Li₂AgH₃ [C2/m]; GGA-PBE; average electron effective mass 0.13 m_e